Simulation summary

(010)-oriented Fe2CoNi3 surface in No. 65, 15.7 Å thick / HSE / density of states within about 0.2 eV of the Fermi level 0.320 states/eV per atom / spin polarisation near the Fermi level -42.72 % / largest spin moment on one atom 3.381 μB
TiInAl2N4 in No. 6 / LDA (remark: doubtful: it includes the strain energy of another functional's geometry) / energy of mixing from TiAlN2 and InAlN2 in the P3m1 structure 48.22 meV/atom
Ir3Ge in No. 140, neutral Ir-site vacancy (13-fold site), Ir-rich case, periodic cell with 32 atoms / GGA-PBEsol / formation energy 1.51 eV
CZSiS in No. 31, Ca-on-Cu substitution, 1 in every 8 substituted / HSE / calculated widest gap near the Fermi level 2.265 eV / calculated gap between filled and empty levels 0.000 eV [experimental value: undoped Cu2ZnSiS4 (orthorhombic, wurtzite-derived, Pmn21): band gap 3.04 eV]
(101)-oriented Ruddlesden-Popper Sr3Fe2O6 surface in No. 139, 3.7 Å thick / r²SCAN (remark: not the ground state) / mean distance to the nearest neighbour 2.060 Å / distance between the film's outermost nuclei 3.224 Å / shortest distance between two atoms 1.862 Å
RaCd2P2 in P-3m1, (11-20) surface, 8.8 Å film / N12-SX / calculated band gap 1.31 eV
beta-iron disilicide, Be-on-Si substitution (site 2 of 2), 1 in every 16 substituted / r²SCAN / net spin moment of the cell 1.969 μB / largest spin moment on one atom 1.257 μB
Ga8Te3SeS4 in No. 1, neutral interstitial Ga, 32-atom cell, μ_i = μ_i(pure element) / rVV10 / formation energy 0.91 eV
(11-20)-oriented CuGeAsS surface in No. 160, 5.7 Å thick / LDA / calculated band gap 0.00 eV
FrRhF6 in R-3, (11-20) surface, 12.0 Å film / HSE (remark: doubtful: the cell isn't fully relaxed) / surface energy 0.06 J/m2
VPt6Pd in No. 123, neutral vanadium-on-Pd antisite, 32 atoms/cell / r²SCAN (remark: doubtful) / net spin moment of the cell 3.157 μB / largest spin moment on one atom 1.366 μB
Mg3Pd2In in P4/mmm / rev-vdW-DF2 (remark: doubtful: it includes the strain energy of another functional's geometry) / formation energy -0.48 eV/atom
Ca4Cu3Al in Pmm2, Li substituting for Cu (site 1 of 3), 1 in 12 / HSE / density of states within about 0.4 eV of the Fermi level 0.554 states/eV per atom
L1₂-ordered Pd3Ag / rMS-RPBEl (remark: doubtful) / mean Fermi velocity 3.162 10⁵ m/s
(110)-oriented Nb4Mo surface in No. 87, 15.4 Å thick / HSE / calculated band gap 0.00 eV
Pd3AuTe8 in No. 12, neutral Te-on-Pd antisite (site 1 of 2), 36 atoms/cell / r²SCAN / density of states within about 0.4 eV of the Fermi level 0.480 states/eV per atom
Pb3Zr2TiO9 in No. 38, Ta-on-Zr substitution, 1 in every 4 substituted / PET-OMAD-S+D3(BJ) (machine-learned potential) / substitution energy 1.26 eV
barium silicide in No. 212, Ni-on-Si substitution, 1 in every 16 substituted / GGA-PBEsol (remark: doubtful: it includes the strain energy of another functional's geometry) / substitution energy -0.09 eV
CaIrGaSn in Cmc21 / r²SCAN+SOC (remark: doubtful: it includes the strain energy of another functional's geometry) / formation energy -0.64 eV/atom
AgCrTiS4 in P2/m, neutral Cr interstitial, 28-atom cell, from the pure elements / r²SCAN / formation energy -0.05 eV
Ta5Cr in No. 65, neutral Ta-site vacancy (site 1 of 3), Ta-rich case, periodic cell with 24 atoms / PET-MAD-S 1.6 (machine-learned potential) / formation energy 3.89 eV
RbNaIrF6 in P312, neutral H interstitial, 27-atom cell, from the pure elements / HSE (remark: doubtful: it includes the strain energy of another functional's geometry) / formation energy 0.10 eV
K2Li3AgV2O8 in No. 81 / HSE / electron effective mass 1.67 m_e
(11-20)-oriented Mg4IrPtSi2 surface in No. 187, 6.3 Å thick / r²SCAN / density of states within about 0.2 eV of the Fermi level 0.405 states/eV per atom